DFT results

a free-standing (101) film of 8 cation layers cut from polar orthorhombic (Pca21) HfO2, polar axis c, with 3 H2O taken up on each face and 1 × (H⁺ taken off on the positive face and H⁺ added on the negative face) per 36 Å² cell by one-shot HSE06 on r2SCAN+rVV10 orbitals and geometries (remark: not checked against measurements; some molecules are loosely bound and turn easily; sensitive to the arrangement of H; the k-mesh can miss a band edge) => ionisation energy of the positively polarised face 7.59 eV, ionization potential (IP) of the negative polar face 6.59 eV, electron affinity (positive polarization face) 1.90 eV, electron affinity χ of the negatively poled surface 0.90 eV, calculated band gap E_g (counting any surface states) 5.7 eV
free-standing Hf0.5Zr0.5O2 slab (parent phase: polar orthorhombic Pca21, orientation: (011), cation layers: 8), polar axis c, Hf and Zr in alternate planes, with 1 × (O replaced by N on the positive face and H⁺ added on the negative face) per 37 Å² cell by HSE06 on r2SCAN+rVV10 geometries (remark: this method missed its lab check; sensitive to the arrangement of H; the k-mesh can miss a band edge) => depth of the bulk valence band maximum below the vacuum level of the positive polar face 7.10 eV, ionization energy (IE) from the bulk VBM at the face with negative polarization charge 6.77 eV
free-standing (010) slab of monoclinic (P21/c) ZrO2 with 2 cation layers, without adsorbed species by one-shot HSE06 on r2SCAN+rVV10 orbitals and geometries (remark: not checked against measurements; it may have no barrier to the lower form; only metastable; the k-mesh can miss a band edge) => higher of the two faces' vacuum levels minus the valence band edge energy 8.16 eV, surface ionization potential on the side where the vacuum level lies lower 8.12 eV, electron affinity χ on the side with the higher vacuum level 3.39 eV, lower-vacuum-level-side electron affinity 3.35 eV, calculated band gap E_g (counting any surface states) 4.8 eV